[vdW-DF-cx] magnesium sulfide MgS₂ (space group R3̄m) (remark: doubtful: it includes the strain energy of another functional's geometry): ΔH_f = -1.03 eV per atom
[PET-OMat-S (machine-learned potential)] Ru₂Rh₄CoPtAl₈ (space group I4mm): ΔH_f = -0.92 eV per atom
[PET-OMAD-S+D3(BJ) (machine-learned potential)] InGa₂Se₂S (space group Cm): ΔH_f = -0.54 eV per atom
[GGA-PBEsol] CdZn₅S₃Se₃ (space group P3m1): ΔH_f = -0.68 eV per atom
[GGA-PBE] Pt-Ni-Cu compound PtNiCu₂ (space group Pmm2) (remark: doubtful: it includes the strain energy of another functional's geometry): ΔH_f = -0.02 eV per atom
[r²SCAN] Ru-Pt-Ni compound Ru₂PtNi (space group Pmmm): ΔH_f = 0.12 eV per atom
[PET-OMat-S+D3(BJ) (machine-learned potential)] lanthanum lutetium nitride La₃LuN₄ (space group Pm3̄m): ΔH_f = -1.52 eV per atom
[rev-vdW-DF2] Ti-W-Ta-Al compound TiWTa₄Al₁₈ (space group Cmmm) (remark: doubtful: it includes the strain energy of another functional's geometry): ΔH_f = -0.31 eV per atom
[PET-MAD-S 1.6 (machine-learned potential)] Nb2AsN (space group Pc): ΔH_f = -0.64 eV per atom
[GGA-PBE] AgAlTe2 (space group P3m1) (remark: doubtful: it includes the strain energy of another functional's geometry): ΔH_f = -0.23 eV per atom
[GGA-PBEsol] indium scandium oxide InSc₃O₆ (space group R3): ΔH_f = -3.12 eV per atom
[vdW-DF2] ZnCd3O4 (space group P-43m): ΔH_f = -1.43 eV per atom